DFT results

Mn2CoNiP2 in Pmn21, +4.5% biaxial strain in the (001) plane | PBEsol | lattice constant a 3.566 angstrom | length of lattice vector b 6.035 angstrom | lattice constant c 6.425 angstrom | density ρ 6.953 g/cm^3 | mean distance to the closest neighbouring atom 2.215 angstrom | shortest bond length from Co to its first coordination sphere 2.149 angstrom